When an In atom (with a share of the trapped electrons; neighbours O at 2.19, 2.22, 2.26 and 2.26 Å; nearest metal Zn at 2.78 Å; 1.53 Å from the defect) at an O vacancy (charge 0; the missing O was bonded to 3 In and 2 Zn; nearest metals In at 1.5 Å, Zn at 2.2 Å, Zn at 2.3 Å, In at 2.6 Å and In at 2.6 Å) in amorphous In-Zn-O with In:Zn = 1:5 is calculated with DFT-r2SCAN (remark: not checked against measurements; a learned potential made the glass; with the core hole its sign may differ), the initial-state contribution to the In 1s binding energy shift from the average over In atoms in the defect-free film is 0.22 eV and the initial-state In 1s core-level shift (CLS) from the same atom's binding energy in the pristine structure is 0.63 eV. When an isolated system of one neutral helium atom and one neutral gold atom (lowest electronic state found, classical scattering by the repulsive part of the potential, by centre-of-mass energy) is calculated with scalar-relativistic r2SCAN (remark: not checked against measurements), the diffusion cross-section Q⁽¹⁾ at E = 100 eV is 1.73 Å², the diffusion cross-section Q⁽¹⁾ at E = 300 eV is 0.928 Å², the diffusion cross-section Q⁽¹⁾ at E = 1000 eV is 0.408 Å² and the diffusion cross-section Q⁽¹⁾ at E = 3000 eV is 0.163 Å². We ran rev-vdW-DF2//r2SCAN+rVV10 on ZrCl4 adsorbed on amorphous HfO2 with 6.7 OH per nm² (1.19 nm² cell) (remark: not checked against measurements; includes a surface proton's move; one patch of a glass that a learned potential made) and found that its energy change on adsorption of the intact molecule (negative if bound) is -2.25 eV. We ran DFT (LDA) on Al0.83Sc0.17N (wurtzite), Ga content 33.3% of cation sites (stress-free, one quasi-random Al24Ga16Sc8N48 cell, uniform polarization reversal through the layered hexagonal structure) and found that its half of the polarisation reversal 2P_s along the c-axis is 127.4 μC/cm². When an O atom (neighbours Ga at 1.84 Å (which has 4 O), Ga at 1.93 Å (5 O), In at 2.11 Å (5 O); 2.54 Å from the defect) at an O vacancy holding one H (charge +1; as H on metal; the missing O was bonded to 1 In, 1 Ga and 1 Zn; nearest metals Zn at 1.9 Å, In at 2.2 Å, Zn at 2.7 Å, Ga at 2.9 Å and In at 3.2 Å) in a-InGaZnO4 at a low density of 5.24 g/cm³ is calculated with r2SCAN ΔSCF (remark: not checked against measurements; a learned potential made the glass; without the cell's charged background, about 0.2 eV higher per unit of positive charge), the O 1s core-level binding energy shift relative to the O average in the defect-free film is 0.73 eV. We ran rev-vdW-DF2//r2SCAN+rVV10 on the etch step (*Si)(*SiF)SiF2 + HF(g) → (*SiF)SiF3 + *SiH (HF breaking the Si-Si back bond; once the site has reacted with 1 F2) on Si(110):F (1 F per top Si) (1.25 nm² cell) (remark: r2SCAN+rVV10 missed its lab check on barriers) and found that its activation energy E_a with respect to the adsorbed reactant state is 1.30 eV, its ΔE_TS vs. isolated reactants is 1.05 eV and its E_a,rev is 2.91 eV. We ran HSE06+rVV10 on r2SCAN+rVV10 geometries on lone ruthenium atom on a free-standing one-layer 1H-MoSe2 membrane with one vacant Se column (two Se atoms missing) (remark: the same calculation in r2SCAN+rVV10 missed its lab check) and found that its E_bind at the most favourable binding site, free-atom reference, positive when bound is 4.50 eV, its ΔE_TS for atom permeation, referenced to the gas-phase atom is -3.15 eV, its ΔE_min (ref. adatom on pristine sheet) is -2.33 eV and its energy at the top of the pass-through path measured from the adatom state on the pristine monolayer is -0.97 eV. When an In atom (in CH3In; bonded to C, and to 3 Ir of the surface) of reacted InMe3 (split into CH3In (on Ir) and 2 × CH3 (on Ir)) on uncovered (111) face of iridium (coverage 0.98 per nm²) is calculated with PBEsol ΔSCF on r2SCAN+rVV10 geometries (remark: not checked against measurements; other products may be lower), the core-level In 3d5/2 binding-energy shift (relative to In bonded to 3 C in gaseous InMe3, after adding the adsorbate-free surface's work function) is -1.04 eV. We ran LAK on r2SCAN geometries on an O atom (bonded to 3 In at 2.07 to 2.14 Å) in In2O3 with an amorphous structure (defect-free, quenched sample 3) (remark: such values missed their lab check; a learned potential made the glass) and found that its oxygen-17 quadrupolar coupling C_Q is 1.14 MHz. When the gas-phase dissociation AlH(tBu) → Al(tBu) + H is calculated with ωB97M-V//ωB97X-D3(BJ) (remark: not checked against measurements), the bond cleavage energy at 0 K is 1.88 eV. When a Zn atom (neighbours O at 1.90, 1.98, 1.98 and 1.99 Å; nearest metal In at 3.01 Å; 2.33 Å from the defect) at interstitial H (charge +1; as a hydroxyl; nearest metals Zn at 2.3 Å, In at 2.6 Å, In at 2.8 Å, Ga at 2.8 Å and Zn at 3.3 Å) in amorphous In-Ga-Zn oxide (In:Ga:Zn = 1:1:2) is calculated with HSE06 on r2SCAN geometries (remark: such values missed their lab check; a learned potential made the glass), the C_Q (e²qQ/h) of ⁶⁷Zn is 12.9 MHz and the EFG tensor asymmetry is 0.85. We ran r2SCAN+rVV10 on an m-Hf0.5Zr0.5O2 (111) slab in vacuum (P21/c, 5 cation layers) (Hf and Zr in alternate planes, with 1 HF taken up on each face per 49 Å² cell) (remark: not checked against measurements) and found that its Δd_1,2/d_bulk (cation layers counted from the surface, average of both surfaces) is 0.2 % and its Δd_2,3/d_bulk (cation layers counted from the surface, average of both surfaces) is 0.3 %.